[evGW@r2SCAN] Cs4PbSb4Sn3 (P3m1, #156), (10-10) plane strained biaxially by -0.8%: computed minimum direct band gap = 0.405 eV
[DFT (r2SCAN)] AlMoO4 (Cmmm, #65): mass density = 5.251 g/cm^3, mean distance to the closest neighbouring atom = 1.895 Å, cell length a = 6.324 Å, unit-cell parameter b = 6.609 Å, cell parameter along the c axis = 2.829 Å, average Mo-site bond length (6 nearest neighbors) = 1.966 Å
[DFT (r2SCAN)] LiPdRhZn (F-43m, #216) (remark: without LO-TO splitting): highest-frequency Γ mode without LO–TO splitting = 410 cm⁻¹
[hybrid DFT (HSE06)] AgB2LiS4 (I-4, #82): highest Gamma-point phonon wavenumber of the calculated cell = 691.1 cm⁻¹, enthalpy of mixing ΔH_mix from the I-42d end members LiBS2 and AgBS2 = 1.920 meV/atom, hole eff. mass (directional harmonic avg.) = 1.022 m0
[SOGGA] AlAs3Ga7N5 (P3m1, #156), (0001) plane strained biaxially by -1.5%: density of states N(E) averaged over approximately EF ± 0.4 eV = 0.105 states/eV per atom, total energy per atom referenced to zero strain = 5.255 meV/atom, mean biaxial stress (tension positive) = -3.784 GPa
[PBEsol on HSE06 bands + SOC] zinc-blende CdSe (F-43m), -1.2% biaxial strain in the (110) plane: isotropic average of the electron mobility at room temperature = 788.3 cm²/Vs, directionally averaged electron mobility in the plane of the applied strain at room temperature = 784.3 cm²/Vs, out-of-plane electron mobility at room temperature under in-plane strain = 796.1 cm²/Vs, μh (300 K, directional average) = 57.82 cm²/Vs, average hole drift mobility in the plane of strain at room temperature = 68.87 cm²/Vs, hole mobility perpendicular to the strained plane at room temperature = 35.71 cm²/Vs; vs observed: unstrained CdSe (zincblende, F-43m): hole mobility 10 cm²/(V s) (intrinsic); unstrained CdSe (β, F-43m): electron mobility 500 cm²/(V s) (single crystal, 300 K, largest measured, nearly pure)
[hybrid DFT (HSE06)] ScCoIr2B2 (Cccm), -2% biaxial strain in the (010) plane: computed bandgap = 0.00 eV
[DD-r2SCANH+SOC] BeCd2Te3 (P3m1): computed minimum direct band gap = 1.943 eV